YZnSn (space group P63/mmc), substitutional Ca impurity at the Y site (next to 6 Zn), site fraction 1/12; r2SCAN; average DOS within approximately ±0.4 eV of the Fermi level: 0.141 states/eV per atom
Mg3Au2Ag2 (space group C2/m); LDA; average DOS within approximately ±0.4 eV of the Fermi level: 0.272 states/eV per atom
Sc2RhGa8 (space group P4/mmm), neutral Ga monovacancy (site 1 of 3), 33-atom simulation cell; r2SCAN; average DOS within approximately ±0.4 eV of the Fermi level: 0.302 states/eV per atom
Pd5AuIn3 (space group P63/mcm), substitutional Zn impurity at the Pd site (14-fold site), site fraction 1/20; AM05; average DOS within approximately ±0.4 eV of the Fermi level: 0.367 states/eV per atom
V3Ni (space group Pm-3n), Mn substituting for Ni, 1 in 8; vdW-DF3-opt2; average DOS within approximately ±0.4 eV of the Fermi level: 1.232 states/eV per atom
Au4Cu3In (space group C2/m), neutral Au-on-In antisite, 32-atom cell; r2SCAN (remark: doubtful); average DOS within approximately ±0.4 eV of the Fermi level: 0.306 states/eV per atom
Hf3Ti3Al2 (space group Pmmm), substitutional Sn impurity at the Al site, site fraction 1/8; PBEsol; average DOS within approximately ±0.4 eV of the Fermi level: 1.022 states/eV per atom
CaPdZn11 (space group P-1); PBEsol; average DOS within approximately ±0.4 eV of the Fermi level: 0.325 states/eV per atom
TaHg3 (space group Pm-3m), Pb substituting for Hg, 16.7% Pb; r2SCAN; average DOS within approximately ±0.4 eV of the Fermi level: 0.454 states/eV per atom
Ni5GeSi (space group P4/mmm), substitutional Bi impurity at the Ge site, site fraction 1/4; r²SCAN+SOC; average DOS within approximately ±0.4 eV of the Fermi level: 0.393 states/eV per atom
fluorite-type nickel disilicide; r²SCAN+rVV10; average DOS within approximately ±0.4 eV of the Fermi level: 0.282 states/eV per atom
Sc4Ru2GaSn (space group R-3m), substitutional Cd impurity at the Ga site, site fraction 1/4; rev-vdW-DF2; average DOS within approximately ±0.4 eV of the Fermi level: 0.532 states/eV per atom